DFT results

According to HSE06 hybrid DFT, Mg2Zn3SSe4 (space group R3m, #160) ((10-10) in-plane biaxial strain of +1.6%) has a volume per atom of 24.2 Å^3/atom.
At the SevenNet-0 (machine-learned potential) level, ordered Ba0.8Sr0.2Te (space group R-3m, #166) (+3.6% uniaxial deformation along [0001], cell otherwise fixed) (remark: without LO-TO splitting) shows a maximum zone-center phonon frequency (no LO-TO splitting) of 117 cm-1.